Simulation summary

Task: estimate the r²SCAN+U result for Ni2F5 [#15].
Answer: density ρ 4.41 g/cm^3

Task: estimate the r2SCAN meta-GGA result for PbGd3N [#221].
Answer: density ρ 9.94 g/cm^3, E_coh 5.00 eV atom⁻¹ and total density of states (TDOS) at EF 0.47 per eV per atom

Task: estimate the r²SCAN+U result for Mn2Sr3O8 [#166].
Answer: density ρ 4.66 g/cm^3 and formation energy ΔEcp relative to the most competing phases 30 meV/atom

Task: estimate the r²SCAN+U result for FeCrO4 [I-4m2].
Answer: density ρ 2.04 g/cm^3

Q: What does r2SCAN meta-GGA give for Pd4Y3Ge4 [#71]?
A: The density ρ is 7.95 g/cm^3, the formation energy ΔEcp relative to the most competing phases is -2 meV/atom, the E_coh is 4.98 eV atom⁻¹ and the total density of states (TDOS) at EF is 0.56 per eV per atom.

Task: estimate the r2SCAN meta-GGA result for BiTi2 [#139].
Answer: density ρ 7.83 g/cm^3, formation energy ΔEcp relative to the most competing phases -41 meV/atom, E_coh 4.13 eV atom⁻¹ and total density of states (TDOS) at EF 0.50 per eV per atom

Task: estimate the r²SCAN+U result for Mn4NaO8 [#3].
Answer: density ρ 4.51 g/cm^3 and formation energy ΔEcp relative to the most competing phases 19 meV/atom

Q: What does GGA-PBE give for Nb2GeC MAX phase [P63/mmc]?
A: The density ρ is 7.76 g/cm^3, the formation energy ΔEcp relative to the most competing phases is -19 meV/atom, the E_coh is 6.95 eV atom⁻¹ and the total density of states (TDOS) at EF is 0.43 per eV per atom.
In the lab, Nb2GeC (P63/mmc) shows a density of 7.7 g/cm³ (theoretical density from lattice parameters).

Q: What does r²SCAN+rVV10 give for NbNaS2 [#187]?
A: The density ρ is 4.21 g/cm^3, the formation energy ΔEcp relative to the most competing phases is 24 meV/atom and the E_coh is 4.94 eV atom⁻¹.

Q: What does r²SCAN+U give for Fe2LiCl5 [#141]?
A: The density ρ is 2.49 g/cm^3.

Task: estimate the r2SCAN meta-GGA result for B11 TiAg [P4/nmm].
Answer: density ρ 7.55 g/cm^3, formation energy ΔEcp relative to the most competing phases -22 meV/atom, E_coh 3.83 eV atom⁻¹ and total density of states (TDOS) at EF 0.33 per eV per atom

Task: estimate the r2SCAN meta-GGA result for MgZn2-type Re2Zr.
Answer: density ρ 14.78 g/cm^3, E_coh 7.34 eV atom⁻¹ and total density of states (TDOS) at EF 0.76 per eV per atom